With r2SCAN, we obtain for wurtzite AlN with Ca on 4.17% of the cation sites and Ge on 4.17% of the cation sites (stress-free, one quasi-random Al44Ca2Ge2N48 cell) a static dielectric constant perpendicular to c at fixed strain of 8.06 and a clamped static relative permittivity along the c axis of 9.50.
Calculations on an O atom (bonded to 2 O) of intact adsorbed O3 on Si0.5Ge0.5(100)-(2×1), with one H on each dimer atom (coverage 0.82 per nm²) with r2SCAN ΔSCF on r2SCAN+rVV10 geometries (remark: not checked against measurements; one random arrangement of the alloy; at best metastable, as a reacted form is lower; a bond of the surface opens; less sure, as electrons probably drifted into a level that the hole pulls down) yield a core-level O 1s binding-energy shift (relative to O bonded to 2 O in gaseous O3) of -9.06 eV and a final-state (screening) part of the O 1s shift (relative to O bonded to 2 O in gaseous O3) of -4.14 eV.
With r2SCAN+rVV10//rev-vdW-DF2, we obtain for the MoO adsorbate on Mo(321) (remark: the same calculation in rev-vdW-DF2 missed its lab check) an E_form (ref. Mo(s), H2O(g), H2(g)) of -1.58 eV.
Calculations on an O atom (bonded to 2 In and 1 Ga; to 2 In, 1 Ga and 1 Zn without the defect; 2.57 Å from the defect) at an O vacancy (charge 0; the missing O was bonded to 2 In, 1 Ga and 1 Zn; nearest metals Ga at 1.6 Å, Zn at 1.7 Å, In at 2.5 Å, In at 3.2 Å and Ga at 3.8 Å) in low-density a-InGaZnO4 (ρ = 5.24 g/cm³) with HSE06 on r2SCAN geometries (remark: such values missed their lab check; a learned potential made the glass) yield a C_Q(¹⁷O) of 4.20 MHz.
With HSE06-D3(BJ)//r2SCAN+rVV10, we obtain for the reaction H(g) + Cl* → HCl(g) (abstraction by a radical) at a surface Si atom on Si(001)-(2×1):Cl (surface cell area 2.36 nm²) (remark: r2SCAN+rVV10 missed its lab check on barriers) a ΔE‡ (from the adsorbed state) of 0.36 eV, a TS energy vs. separated reactants of 0.34 eV, an activation energy of the reverse reaction starting from the adsorbed products of 0.88 eV and an overall energy barrier including desorption (largest rise from any state to a later one) of 0.36 eV.
Calculations on PH3 adsorbed on Ru(0001) with RPBE//rev-vdW-DF2 (remark: the same calculation in rev-vdW-DF2 missed its lab check on binding energies; some starts fell apart, so it may be short-lived) yield an adsorption free energy in the harmonic approximation at 200 °C and 10 Pa of 0.07 eV, an adsorption free energy in the harmonic approximation at 300 °C and 10 Pa of 0.29 eV and an adsorption free energy in the harmonic approximation at 400 °C and 10 Pa of 0.51 eV.
With r2SCAN, we obtain for near-interfacial V_O defect with one H atom added, a-Al2O3 on a-InGaZn4O7 (1.9 Å from interface 1 on the amorphous Al2O3 side) (remark: one site in one model; the passivant doesn't stay bonded at the defect; this method missed its lab check) an O–H interatomic distance, q = +3 of 0.993 Å, a harmonic ν(O-H) at charge state +3 of 3159 cm⁻¹, an anharmonic O–H stretch-mode frequency at charge state +3 of 2799 cm⁻¹, a harmonic ν̃(O–D) for defect charge +3 of 2300 cm⁻¹ and an anharmonic O-D stretching frequency, charge state +3 of 2113 cm⁻¹.
With HSE06 on r2SCAN geometries, we obtain for an In atom (bonded to 4 O; 3.43 Å from the defect) at an O vacancy holding one H (charge -1; as H on metal; the missing O was bonded to 2 In and 2 Zn; nearest metals Zn at 1.8 Å, In at 2.0 Å, Zn at 2.3 Å, In at 2.7 Å and In at 3.7 Å) in amorphous In-Ga-Zn oxide (In:Ga:Zn = 5:1:6) (remark: such values missed their lab check, which had only other elements; a learned potential made the glass; it may ionize in a larger cell; metals trap two of the electrons, and in HSE06 such forms are almost never as stable as charge +1; the sign means little, as η is near 1) a ¹¹⁵In NMR quadrupolar coupling parameter C_Q of -242 MHz.
With CCSD(T)//PBE0-D3(BJ), we obtain for the gas-phase reaction Hf(OMe)4(NHMe2) → Hf(OMe)4 + HNMe2 (remark: not checked against measurements) a bond dissociation enthalpy at 298 K of 77.3 kJ mol⁻¹.
With r2SCAN, we obtain for a Ga atom (bonded to 4 O; 3.88 Å from the defect) at an O vacancy (charge 0; the missing O was bonded to 1 Ga and 3 Zn; nearest metals Zn at 1.5 Å, Ga at 1.7 Å, Zn at 2.0 Å, Zn at 3.1 Å and Zn at 3.2 Å) in a-GaZnO (Ga:Zn = 1:2) (remark: not checked against measurements; a learned potential made the glass; with the core hole its sign may differ) a Ga 1s binding energy shift in the initial-state approximation, relative to the Ga mean in the pristine film of 0.29 eV and an initial-state gallium 1s core-electron binding energy minus that of the same atom without the defect of -0.12 eV.
Calculations on gaseous TiCpF2 (name: (cyclopentadienyl)difluorotitanium) with ωB97M-V//ωB97X-D3(BJ) (remark: not checked against measurements; spin-contaminated) yield a vertical electron affinity EA_v of 0.30 eV.
With r2SCAN on r2SCAN+rVV10 geometries, we obtain for a Xe atom (in FXe; bonded to F, and to C of the surface) of reacted XeF2 (split into CH3FXe (with CH3 from the slab, with no bond to the surface) and F (on Si)) on α-cristobalite SiO2(101) surface with 4.9 Si-CH3 groups per nm² (adsorbed at a surface density of 0.61 × 10¹⁴ per cm²) (remark: other products may be lower) a ground-state partial charge on Xe from Bader analysis of 0.70 e, a Q_Bader of Xe (final state, incl. core-hole charge) of 1.20 e and an extra electrons in the adsorbate's Bader volumes with the core hole relative to the ground state (overestimate of charge transfer) of 0.37.